crystal	symmetry	system	functional	remark	result
monoclinic GaIn5P3As3	Pm, No. 6	magnesium incorporated on the indium sublattice (site 2 of 5), 1 in 10	DFT-PBEsol	doubtful	net spin magnetic moment per cell 0.312 μ_B; largest atomic spin magnetic moment 0.040 μ_B
Pt5Ni4Cu	P4/mmm	(110) surface, 7.6 Å film	DFT (LDA)	-	work function φ 5.38 eV
trigonal Al3Co	P-3m1, No. 164	neutral cobalt vacancy, 36-atom cell	DFT-r2SCAN	-	mean density of states in a window of roughly ±0.4 eV centred on E_F 0.471 states/eV per atom; spin polarisation in the vicinity of the Fermi level -24.32 %; net spin magnetic moment per cell 6.929 μ_B; largest atomic spin magnetic moment 1.024 μ_B
cubic RhLaBa2O6	Fm-3m, No. 225	-	DFT-r2SCAN	-	cell parameter a 8.556 Å; density 6.495 g cm⁻³; avg. NN distance r_NN 2.204 Å; shortest interatomic distance 1.951 Å
triclinic GaAl3Ge4O14	P1, No. 1	-	DFT-r2SCAN	-	electron effective mass 0.38 m_e
trigonal PdScGe	P31m, No. 157	silicon incorporated on the germanium sublattice (next to 6 Pd and 3 Sc), 1 in 9	DFT-PBEsol	-	mean density of states in a window of roughly ±0.4 eV centred on E_F 0.550 states/eV per atom
orthorhombic Sc3Se	Cmcm, No. 63	(001) face, 8.5 Å film	vdW-DF3-opt2	-	work function φ 3.37 eV
Mg3ZnTe4	Cm	-	HSEsol	-	electron effective mass 0.18 m_e
tetragonal CuO	P4_2/mmc, No. 131	-	optB88-vdW	doubtful: the cells may be in different spin or electronic states, so their differences needn't come from the stated change	mean density of states in a window of roughly ±0.4 eV centred on E_F 0.564 states/eV per atom
cubic InNbTi2	Fm-3m, No. 225	(110) face, 9.2 Å film	DFT-PBEsol	-	surface energy σ 1.94 J/m2
cubic Zn3BeTe4	P-43m, No. 215	-	PET-MAD-S 1.6 (machine-learned potential)	-	polycrystalline longitudinal elastic wave velocity v_l 3.909 km s⁻¹; transverse sound velocity v_t of the polycrystalline aggregate 2.185 km s⁻¹; θ_D from the mean sound velocity 241.4 K
β1-AlCu3	-	-	DFT (LDA)	-	mean density of states in a window of roughly ±0.4 eV centred on E_F 0.268 states/eV per atom
tetragonal CuAg4	P4/nmm, No. 129	(100) face, 4.3 Å film	DFT-r2SCAN	doubtful: the cell's symmetry or starting geometry may have kept it from a lower structure	work function φ 4.21 eV
tetragonal TiSiC2	P-4m2, No. 115	phosphorus incorporated on the carbon sublattice, 12.5% P	DFT-r2SCAN	-	cell parameter a 3.252 Å; lattice parameter c 4.752 Å; ⟨d⟩ from the doped site to its 4 NNs 2.281 Å; change in average atomic volume 7.030 %
AlNbO4	C2/c	neutral Nb-on-Al antisite, 24-atom cell	DFT-PBEsol	-	theoretical maximum gap around the Fermi energy 2.495 eV; theoretical energy gap between occupied and unoccupied states 0.000 eV
tetragonal GaCd2AgO4	I-42m, No. 121	(100) face, 12.8 Å film	DFT (LDA)	-	valence band maximum below the vacuum level 6.86 eV
MnCo2Ge	Fm-3m	Al substituting for Mn, 12.5% Al	PBEsol+DMFT	-	maximum dynamically screened moment of a d shell in the paramagnetic state 3.405 μ_B; max. d-shell μ_inst 3.587 μ_B
orthorhombic SnBa2Ge	Amm2, No. 38	(010) face, 10.3 Å film	r2SCAN+rVV10	doubtful: it includes the strain energy of another functional's geometry	surface energy σ 0.87 J/m2
orthorhombic Rh3Ta2	Fdd2, No. 43	(100) face, 9.4 Å film	r2SCAN+SOC	-	work function φ 4.74 eV
monoclinic Al2S2Se	C2/m, No. 12	-	rVV10	-	frequency of the lowest Γ-point optical mode (negative values denote imaginary frequencies) 47.08 cm-1
MoN	P31c	Na substituting for Mo (site 1 of 2), 1 in 16	DFT-PBEsol	-	cell parameter a 5.701 Å; lattice parameter c 5.597 Å; ⟨d⟩ from the doped site to its 6 NNs 2.209 Å; change in average atomic volume 0.194 %
triclinic SnPbSTe	P-1, No. 2	-	DFT-HSE06	-	theoretical energy gap between occupied and unoccupied states 0.176 eV
cubic Cu2ScMg	Fm-3m, No. 225	-	DFT-PBEsol	without LO-TO splitting	ω_max(Γ) 278 cm-1
orthorhombic Ga2Pd3Mg3	Cmcm, No. 63	(001) face, 13.1 Å film	DFT-PBEsol	-	surface energy σ 1.17 J/m2
Mg2Zn3Al2	-	(010) film, about 10 Å thick (on the ordered crystal's own axes), with Ag for the outermost Mg	HISS	doubtful	work function φ 4.41 eV
monoclinic Sn2Cu4Be2PS7	Cm, No. 8	far pair	DFT-r2SCAN	-	cell parameter a 22.87 Å; b 7.317 Å; lattice parameter c 7.432 Å; minimum distance between the two phosphorus atoms 5.215 Å
Nb5Si3	I4/mcm	-	TASK	-	mean density of states in a window of roughly ±0.4 eV centred on E_F 0.367 states/eV per atom
monoclinic Zr3Hf5S4	Cm, No. 8	-	PET-OMat-S (machine-learned potential)	-	ΔH_f -1.05 eV/atom
trigonal Al3GaSc2N6	P3m1, No. 156	neutral scandium vacancy (site 1 of 2), 48-atom cell, from the pure elements	DFT-PBEsol	doubtful	formation enthalpy 8.90 eV
hexagonal Bi2Si3O9	P6_3/m, No. 176	tungsten incorporated on the silicon sublattice, 1 in 6	DFT-HSE06	-	lattice parameter c 9.835 Å; ⟨d⟩ from the doped site to its 4 NNs 1.925 Å; change in average atomic volume 1.754 %
hexagonal Al6ZrSc2	P6/mmm, No. 191	tantalum incorporated on the zirconium sublattice, 1 in 6	DFT-r2SCAN	-	substitutional energy 1.41 eV
tetragonal Al8Co4Rh3Ir	P4/mmm, No. 123	-	BEEF-vdW	-	theoretical bandgap energy 0.00 eV